{"formula": "Sc2SiSe", "sg": "R-3m, No. 166", "xc": "DFT (r2SCAN)", "formation energy [eV/atom]": -1.33}
{"formula": "Cu3AgAl3", "sg": "P1", "case": "P1 order with 42% unlike pairs", "xc": "AM05", "remark": "doubtful: it includes the strain energy of another functional's geometry", "formation energy [eV/atom]": -0.10}
{"formula": "NaIn2I3", "sg": "Immm, No. 71", "xc": "hybrid DFT (HSE06)", "formation energy [eV/atom]": -0.87}
{"formula": "CuNCO", "sg": "Cm, No. 8", "xc": "rVV10", "formation energy [eV/atom]": -0.33}
{"formula": "RbCl3", "sg": "R-3m, No. 166", "xc": "DFT (r2SCAN)", "formation energy [eV/atom]": -1.16}
{"formula": "CoCu2O3", "sg": "Cmmm, No. 65", "xc": "DFT (r2SCAN)", "remark": "not the ground state; doubtful: it includes the strain energy of another functional's geometry", "formation energy [eV/atom]": -0.58}
{"formula": "Pb2MgZn3S6", "sg": "Pm", "xc": "DFT (PBEsol)", "formation energy [eV/atom]": -0.75}
{"formula": "NbIrSi", "sg": "Imma", "xc": "MACE-MPA-0 (machine-learned potential)", "formation energy [eV/atom]": -0.62}
{"formula": "K2SnI6", "sg": "P21/c, No. 14", "xc": "PET-OMat-S (machine-learned potential)", "formation energy [eV/atom]": -0.99}
{"formula": "CuGa2Te4", "sg": "P-42m, No. 111", "xc": "DFT (PBEsol)", "formation energy [eV/atom]": -0.19}
{"formula": "Ca2ReRh3", "sg": "R-3m, No. 166", "xc": "AM05", "remark": "doubtful: it includes the strain energy of another functional's geometry", "formation energy [eV/atom]": -0.21}
{"formula": "Pd4InSn2Sb", "sg": "I4/mmm, No. 139", "xc": "vdW-DF2", "formation energy [eV/atom]": -0.23}
{"formula": "KO3Br", "sg": "P21/m", "xc": "TPSS", "remark": "doubtful: it includes the strain energy of another functional's geometry", "formation energy [eV/atom]": -0.58, "experiment": "KO3Br (R3m): formation enthalpy -360.2 kJ/mol, or -0.7466 eV/atom (298 K)"}
{"formula": "V2Se3", "sg": "R-3c, No. 167", "xc": "DFT (PBEsol)", "formation energy [eV/atom]": -0.70}
{"formula": "RbGaBiH", "sg": "P3m1, No. 156", "xc": "MACE-MPA-0 (machine-learned potential)", "formation energy [eV/atom]": -0.28}
{"formula": "MoWCu2Rh2", "sg": "Imm2, No. 44", "xc": "hybrid DFT (HSE06)", "remark": "doubtful: it includes the strain energy of another functional's geometry", "formation energy [eV/atom]": 0.28}
{"formula": "Pb3Sc2O6", "sg": "I4/mmm, No. 139", "xc": "DFT (PBEsol)", "formation energy [eV/atom]": -2.11}
{"formula": "PtAs2O2", "sg": "R-3m, No. 166", "xc": "vdW-DF-cx", "formation energy [eV/atom]": -0.30}
{"formula": "P2TeSe8", "sg": "C2/m, No. 12", "xc": "rVV10", "remark": "doubtful: it relaxed to a cell whose proportions differ from the given one's by over 8%", "formation energy [eV/atom]": 0.11}
{"formula": "Ba2SnSe2S2", "sg": "P21/m, No. 11", "xc": "SevenNet-l3i5 (machine-learned potential)", "formation energy [eV/atom]": -1.40}
{"formula": "AgSnBi", "sg": "Cm, No. 8", "xc": "PET-OMat-S (machine-learned potential)", "formation energy [eV/atom]": 0.05}
{"formula": "MgZn2Hg2Te5", "sg": "Cm, No. 8", "xc": "WC", "remark": "doubtful: it includes the strain energy of another functional's geometry", "formation energy [eV/atom]": -0.33}
{"formula": "Ni5Ag2Sb", "sg": "I4/mmm", "xc": "DFT-LDA", "remark": "doubtful: it includes the strain energy of another functional's geometry", "formation energy [eV/atom]": 0.01}
{"formula": "Na2GaI3", "sg": "C2/m, No. 12", "case": "C2/m configuration", "xc": "DFT (r2SCAN)", "formation energy [eV/atom]": -1.20}